First-principles data

According to MACE-MPA-0 (machine-learned potential), monoclinic IrCaSr2S6 [P21/c, No. 14] has a lowest zone-centre optic mode frequency (negative when imaginary) of 32.98 cm⁻¹.
According to PET-OMAD-S (machine-learned potential), Mg2NiO4 [Imma] has a lowest zone-centre optic mode frequency (negative when imaginary) of 207.0 cm⁻¹.
At the DFT (PBEsol) level, orthorhombic AgLiF2 [Pmma, No. 51] (remark: doubtful: it relaxed to a cell whose proportions differ from the given one's by over 8%) shows a lowest zone-centre optic mode frequency (negative when imaginary) of -203.5 cm⁻¹.
According to DFT (PBEsol), PbMg5Se6 [C2/m] has a lowest zone-centre optic mode frequency (negative when imaginary) of 67.17 cm⁻¹, an ε∞ (isotropic average) of 8.254 and an isotropically averaged refractive index n(λ → ∞) of 2.873.
According to PET-MAD-S 1.6 (machine-learned potential), CaHfN2 [I41/amd] has a lowest zone-centre optic mode frequency (negative when imaginary) of -147.5 cm⁻¹.
According to SevenNet-0 (machine-learned potential), cubic Pb2TiCaO6 [F-43m, No. 216] has a lowest zone-centre optic mode frequency (negative when imaginary) of -203.4 cm⁻¹.
At the EAM (force field) level, Ti2Al3 [I4/mmm] (remark: doubtful: it relaxed to a cell whose proportions differ from the given one's by over 8%) shows a lowest zone-centre optic mode frequency (negative when imaginary) of 75.40 cm⁻¹.
At the DFT (PBEsol) level, tetragonal AlNi4Ti5 [P4/mmm, No. 123] shows a lowest zone-centre optic mode frequency (negative when imaginary) of 57.36 cm⁻¹.
According to MACE-MPA-0 (machine-learned potential), tetragonal Ga2AgLiSe4 [I-4, No. 82] has a lowest zone-centre optic mode frequency (negative when imaginary) of 43.46 cm⁻¹.
At the DFT (PBEsol) level, RbReO4 [I41/a] (+1% biaxial strain in the (100) plane) shows a lowest zone-centre optic mode frequency (negative when imaginary) of 40.85 cm⁻¹, an ε∞ (isotropic average) of 2.659 and an isotropically averaged refractive index n(λ → ∞) of 1.631.
According to hybrid DFT (HSE06), hexagonal SnHf2 [P63/mmc, No. 194] has a lowest zone-centre optic mode frequency (negative when imaginary) of 65.08 cm⁻¹.
According to DFT (PBEsol), tetragonal ZnFeMn2C [P4/mmm, No. 123] has a lowest zone-centre optic mode frequency (negative when imaginary) of 164.8 cm⁻¹.